PrBiO2Cl2 [#99] by r2SCAN => heat of formation -2.4 eV/atom